Calculated properties

- orthorhombic AgAl7Ca2 (C222, No. 21): EV93 DOS within ~0.4 eV of EF 0.270 states/eV per atom
- hexagonal B4W (P63/mmc, No. 194): HSE06 hybrid DFT DOS within ~0.4 eV of EF 0.083 states/eV per atom
- MnCo5Ni4 (Pmmm): DFT (PBEsol) (remark: doubtful) DOS within ~0.4 eV of EF 1.311 states/eV per atom, electron spin polarization in an energy window around EF -46.77 %, G_VRH 131.0 GPa, Young's modulus (Voigt–Reuss–Hill average) 330.8 GPa, largest on-site spin moment 1.699 Bohr magnetons, Voigt-Reuss-Hill Poisson ratio ν_VRH 0.262
- cubic Ca6IrPdSr2 (Fm-3m, No. 225), neutral Pd_i, supercell size: 30 atoms: HISS DOS within ~0.4 eV of EF 0.576 states/eV per atom